1. rhombohedral La<sub>6</sub>MoO<sub>12</sub> (space group R-3, no. 148), substitutional magnesium on the lanthanum site (Mg<sub>La</sub>), growth conditions giving the lowest defect formation energy: r2SCAN with HSE06 band edges defect formation energy with E<sub>F</sub> halfway between the VBM and CBM 1.53 eV
2. rhombohedral Au<sub>3</sub>K<sub>3</sub>Sb<sub>2</sub> (space group R-3m, no. 166), substitutional cobalt on the gold site (Co<sub>Au</sub>), growth conditions giving the lowest defect formation energy: r2SCAN+rVV10 with HSE06 band edges defect formation energy with E<sub>F</sub> halfway between the VBM and CBM 0.90 eV
3. Ba5Si2N6 (space group P212121), N on Si's site, site 4a at 0.19 0.38 0.15, in equilibrium with the phases into which the crystal would decompose: r2SCAN with HSE06 band edges defect formation energy with E<sub>F</sub> halfway between the VBM and CBM 3.01 eV
4. orthorhombic Dy<sub>2</sub>S<sub>4</sub>Zn (space group Pnma, no. 62), substitutional magnesium on the dysprosium site (Mg<sub>Dy</sub>), 4a site at x = 0, y = 0, z = 0, growth conditions giving the lowest defect formation energy: r2SCAN with HSE06 band edges defect formation energy with E<sub>F</sub> halfway between the VBM and CBM 0.11 eV
5. tetragonal CdTe<sub>2</sub>Zn (space group P-4m2, no. 115), substitutional aluminum on the zinc site (Al<sub>Zn</sub>), growth conditions giving the lowest defect formation energy: r2SCAN+rVV10 with HSE06 band edges defect formation energy with E<sub>F</sub> halfway between the VBM and CBM 0.04 eV
6. monoclinic B<sub>6</sub>Ca<sub>2</sub>O<sub>11</sub> (space group P2<sub>1</sub>/c, no. 14), substitutional nitrogen on the oxygen site (N<sub>O</sub>), crystallographic site 4e at (0.11, 0.64, 0.03), synthesis conditions most favoring the defect: r2SCAN with HSE06 band edges defect formation energy with E<sub>F</sub> halfway between the VBM and CBM 1.36 eV
7. LiCaYBr6 (space group P-31c), Mg on Li's site, in the growth that favours it most: r2SCAN+rVV10 with HSE06 band edges (remark: further charges may be stable) defect formation energy with E<sub>F</sub> halfway between the VBM and CBM -0.80 eV
8. Sr2CaP2 (space group Ibam), S on P's site, in the growth that favours it most: r2SCAN+rVV10 with HSE06 band edges (remark: further charges may be stable) defect formation energy with E<sub>F</sub> halfway between the VBM and CBM 0.54 eV
9. tetragonal In<sub>2</sub>Se<sub>2</sub>Te (space group I4<sub>1</sub>md, no. 109), native selenium interstitial (Se<sub>i</sub>), growth conditions giving the lowest defect formation energy: r2SCAN+rVV10 with HSE06 band edges (remark: further charges may be stable) defect formation energy with E<sub>F</sub> halfway between the VBM and CBM 0.66 eV
10. triclinic P<sub>4</sub>RuSi<sub>4</sub> (space group P1, no. 1), substitutional germanium on the phosphorus site (Ge<sub>P</sub>), 1a site at x = 0.34, y = 0.23, z = 0.76, growth conditions giving the lowest defect formation energy: r2SCAN with HSE06 band edges defect formation energy with E<sub>F</sub> halfway between the VBM and CBM 0.93 eV
11. Y2S3 (space group Pnma), Cl on S's site, site 4c at 0.27 0.25 0.19, in the growth that favours it most: r2SCAN with HSE06 band edges (remark: Its formation energy is below zero at every Fermi level, so either the crystal takes up this defect in bulk, or a competing phase that would limit it isn't listed) defect formation energy with E<sub>F</sub> halfway between the VBM and CBM -0.98 eV
12. orthorhombic BrCuHgSe (space group Pmma, no. 51), interstitial hydrogen atom (H<sub>i</sub>), growth conditions giving the lowest defect formation energy: r2SCAN+rVV10 with HSE06 band edges defect formation energy with E<sub>F</sub> halfway between the VBM and CBM 1.38 eV